Calculated properties

formula	space group	case	method	E_surf [J/m2]
Cr3Si-type trimolybdenum silicide	-	(100) face	DFT (r2SCAN)	2.8
CuAsTe	Pbcn	(100) face	DFT (r2SCAN)	0.3